Calculated properties

## Ba₃As₂P in P6̄2m, no. 189
r2SCAN + SOC results
remark: The undoped crystal's own electrons and holes change the coefficient by 10 μV/K or more up to 10¹⁸ per cm³ at 600 K and up to 10²⁰ at 900 K, and the second set's often at heavier doping and lower temperature too. Those values, of which some even have their sign reversed, hang on the gap, and on giving electrons and holes the same relaxation time. r2SCAN usually makes a gap too narrow. HSE06 gives these bands a gap of 0.91 eV
undoped electrical conductivity over relaxation time along the a axis at 300 K: 7.7e-06 ×10¹⁸ per Ω m s
undoped electrical conductivity over relaxation time along the a axis at 600 K: 0.0075 ×10¹⁸ per Ω m s
undoped electrical conductivity over relaxation time along the a axis at 900 K: 0.094 ×10¹⁸ per Ω m s
intrinsic electrical conductivity in the c direction divided by the relaxation time at 300 K: 4.7e-05 ×10¹⁸ per Ω m s
intrinsic electrical conductivity in the c direction divided by the relaxation time at 600 K: 0.058 ×10¹⁸ per Ω m s
intrinsic electrical conductivity in the c direction divided by the relaxation time at 900 K: 0.86 ×10¹⁸ per Ω m s

## Sr2ZnSbP in P21/m
HSE06 + SOC results
undoped conductivity σ divided by scattering time τ at 600 K: 0.00063 ×10¹⁸ per Ω m s
undoped conductivity σ divided by scattering time τ at 900 K: 0.025 ×10¹⁸ per Ω m s

## ScHCl in R3̄m, no. 166
r2SCAN + SOC results
remark: The undoped crystal's own electrons and holes change the coefficient by 10 μV/K or more up to 10²⁰ per cm³ at 300 K, up to 10²¹ at 600 K and up to 10²¹ at 900 K, and the second set's often at heavier doping and lower temperature too. Those values, of which some even have their sign reversed, hang on the overlap, and on giving electrons and holes the same relaxation time. r2SCAN can close a real gap. HSE06 gives these bands no gap
undoped electrical conductivity over relaxation time along the a axis at 300 K: 58 ×10¹⁸ per Ω m s
undoped electrical conductivity over relaxation time along the a axis at 600 K: 60 ×10¹⁸ per Ω m s
undoped electrical conductivity over relaxation time along the a axis at 900 K: 63 ×10¹⁸ per Ω m s
intrinsic electrical conductivity in the c direction divided by the relaxation time at 300 K: 0.41 ×10¹⁸ per Ω m s
intrinsic electrical conductivity in the c direction divided by the relaxation time at 600 K: 0.29 ×10¹⁸ per Ω m s
intrinsic electrical conductivity in the c direction divided by the relaxation time at 900 K: 0.24 ×10¹⁸ per Ω m s

## Ni3Ti-type Pd₃Hf
r2SCAN + SOC results
remark: The undoped crystal's own electrons and holes change the coefficient by 10 μV/K or more up to 10²¹ per cm³ at 300 K, up to 10²¹ at 600 K and up to 10²¹ at 900 K, and the second set's often at heavier doping and lower temperature too. Those values hang on the overlap, and on giving electrons and holes the same relaxation time. HSE06 gives these bands no gap
undoped conductivity σ divided by scattering time τ at 300 K: 160 ×10¹⁸ per Ω m s
undoped conductivity σ divided by scattering time τ at 600 K: 160 ×10¹⁸ per Ω m s
undoped conductivity σ divided by scattering time τ at 900 K: 160 ×10¹⁸ per Ω m s

## Sb₃SeS₃ in P1̄, no. 2
HSE06 + SOC results
undoped conductivity σ divided by scattering time τ at 300 K: 150 ×10¹⁸ per Ω m s
undoped conductivity σ divided by scattering time τ at 600 K: 150 ×10¹⁸ per Ω m s
undoped conductivity σ divided by scattering time τ at 900 K: 140 ×10¹⁸ per Ω m s

## MgSrBaAsP in Cmc2₁, no. 36
r2SCAN + SOC results
undoped electrical conductivity over relaxation time along the a axis at 600 K: 5.3e-05 ×10¹⁸ per Ω m s
undoped electrical conductivity over relaxation time along the a axis at 900 K: 0.0056 ×10¹⁸ per Ω m s
intrinsic σ/τ along b at 600 K: 1.2e-05 ×10¹⁸ per Ω m s
intrinsic σ/τ along b at 900 K: 0.0012 ×10¹⁸ per Ω m s
intrinsic electrical conductivity in the c direction divided by the relaxation time at 600 K: 1.8e-05 ×10¹⁸ per Ω m s
intrinsic electrical conductivity in the c direction divided by the relaxation time at 900 K: 0.0020 ×10¹⁸ per Ω m s

## LaLiGe₂ in Pnma, no. 62
r2SCAN + SOC results
remark: The undoped crystal's own electrons and holes change the coefficient by 10 μV/K or more up to 10²¹ per cm³ at 300 K, up to 10²¹ at 600 K and up to 10²¹ at 900 K, and the second set's often at heavier doping and lower temperature too. Those values, of which some even have their sign reversed, hang on the overlap, and on giving electrons and holes the same relaxation time. r2SCAN can close a real gap. HSE06 gives these bands no gap
intrinsic electrical conductivity in the c direction divided by the relaxation time at 300 K: 43 ×10¹⁸ per Ω m s
intrinsic electrical conductivity in the c direction divided by the relaxation time at 600 K: 45 ×10¹⁸ per Ω m s
intrinsic electrical conductivity in the c direction divided by the relaxation time at 900 K: 45 ×10¹⁸ per Ω m s

## AlRhRuTi in F4̄3m, no. 216
HSE06 + SOC results
undoped conductivity σ divided by scattering time τ at 300 K: 0.0010 ×10¹⁸ per Ω m s
undoped conductivity σ divided by scattering time τ at 600 K: 0.22 ×10¹⁸ per Ω m s
undoped conductivity σ divided by scattering time τ at 900 K: 1.7 ×10¹⁸ per Ω m s